Q: What does PET-OMAD-S (machine-learned potential) give for Pt<sub>3</sub>NiSi<sub>4</sub> [Pm] (+2% biaxial strain in the (001) plane)?
A: The mean atomic volume is 14.4 Å3/atom.